Calculated properties

| crystal | space group | functional | remark | Pugh's ratio B/G | vl [km/s] | S-wave velocity VS [km/s] | mean sound velocity vm [km/s] | ΘD [K] | amorphous limit of the lattice thermal conductivity [W/(m·K)] |
|---|---|---|---|---|---|---|---|---|---|
| NaTbO2 | I41/amd | r2SCAN meta-GGA | - | 1.72 | 5.42 | 3.10 | 3.45 | 428 | 1.1 |
| Ca2Pd4As3P | P-4m2, tetragonal | r2SCAN meta-GGA | metallic, and in good metals electrons carry most of the heat | 4.99 | 4.43 | 1.76 | 2.00 | 224 | 0.63 |
| potassium scandium fluoride (KScF4) | C2/m, monoclinic | r2SCAN meta-GGA | - | 1.81 | 5.01 | 2.83 | 3.15 | 366 | 0.91 |
| Ba6IrPdAu2 | R3 | r2SCAN meta-GGA | metallic, and in good metals electrons carry most of the heat | 2.66 | 2.43 | 1.22 | 1.36 | 118 | 0.23 |
| Ca3LaZn4 | P4/mmm | r2SCAN meta-GGA | metallic, and in good metals electrons carry most of the heat | 1.52 | 4.16 | 2.47 | 2.73 | 278 | 0.59 |
| FePd | P4/nmm | r2SCAN meta-GGA | metallic, and in good metals electrons carry most of the heat | 3.42 | 4.93 | 2.26 | 2.55 | 317 | 0.92 |
| thallium niobium oxide (TlNbO3) | R-3, rhombohedral | r2SCAN+rVV10 | - | 2.13 | 3.41 | 1.83 | 2.05 | 239 | 0.61 |
| barium iridium platinum germanide (BaIrPtGe2) | I-4m2, tetragonal | r2SCAN meta-GGA | metallic, and in good metals electrons carry most of the heat | 1.82 | 3.66 | 2.06 | 2.30 | 244 | 0.55 |